DFT results

OH-terminated α-cristobalite SiO2(101), 4.9 single SiOH/nm², reaction O-Mg(C5H5)* + H2O + H2O → O-Mg(OH)* + CpH + H2O (co-reactant's ligand exchange; following O-H* + MgCp2 → O-Mg(C5H5)* + CpH; the grafted Mg is bonded to one O and one OH of the surface), slab model with a 1.63 nm² lateral cell by r2SCAN+rVV10 → Bader charge of reacting Mg (TS) 1.75 e